Formula, Space group, System, Method, Result
orthorhombic iridium sesquisulfide, Pbcn, "iridium self-interstitial (Irᵢ), Δμ at the growth limit of lowest defect ΔHf", r²SCAN with HSE06 band edges, defect formation energy at mid-gap 5.20 eV
(103)-oriented tetragonal Sr₂Cu₂ZnO₂S₂ surface, I4/mmm, a half layer of ZnO termination above Sr, r²SCAN, offset of the empty surface band minimum below the bulk CBM 0.16 eV; directionally averaged tensile surface stress 1.5 N/m